First-principles data

ZnAu2F8 (No. 14), Mg-for-Zn substitution (Mg_Zn), 1-in-4 replacement
functional: PBE0
computed widest gap near the Fermi level: 4.737 eV
computed gap between filled and empty levels: 4.737 eV

lithium monoarsenide (No. 14), neutral H interstitial (H_i), 32 atoms per supercell
functional: HSE06
computed widest gap near the Fermi level: 0.676 eV
computed gap between filled and empty levels: 0.000 eV

Mg2Cd3ZnS6 (No. 156), Cu-for-Cd substitution (Cu_Cd) (site 1 of 3), 1-in-12 replacement
functional: LDA
remark: doubtful: the moment doesn't fit the electron count, so bands are partly filled on this k-mesh
computed widest gap near the Fermi level: 1.420 eV
computed gap between filled and empty levels: 0.000 eV

α-RbN3 (I4/mcm)
functional: mBJ
computed widest gap near the Fermi level: 5.589 eV
computed gap between filled and empty levels: 5.589 eV

Mg2Sc3GaO8 (No. 8), neutral Mg-site vacancy (V_Mg) (site 2 of 2), 28 atoms per supercell
functional: HISS
computed widest gap near the Fermi level: 2.677 eV
computed gap between filled and empty levels: 2.096 eV
net spin moment of the cell: 2 μB
largest spin moment on one atom: 0.772 μB

Ag2ZnSiO4 (No. 7), Rh-for-Zn substitution (Rh_Zn), 1-in-4 replacement
functional: HSE06
computed widest gap near the Fermi level: 1.522 eV
computed gap between filled and empty levels: 1.522 eV
net spin moment of the cell: 3 μB

Zn3GeTe2F6 (No. 5), neutral F-site vacancy (V_F) (site 3 of 3), 36 atoms per supercell
functional: r²SCAN
computed widest gap near the Fermi level: 1.157 eV
computed gap between filled and empty levels: 1.157 eV

Sr3HfFe2O9 (P-3m1), Ru substituting for Fe, 1 in 6
functional: HSE06
computed widest gap near the Fermi level: 1.127 eV
net spin moment of the cell: 24 μB